Computed values

Ca5 N5 V1 [Pbcm] (at 600 K) was studied in r2SCAN, where its lattice thermal conductivity (a) equals 2.4 W/(m K), its lattice thermal conductivity (b) equals 2.4 W/(m K) and its lattice thermal conductivity (c) equals 2.7 W/(m K).